First-principles data

Formula	Space group	Functional	Volume [Å³/atom]
Mo5Sb4	No. 87	r2SCAN	19.8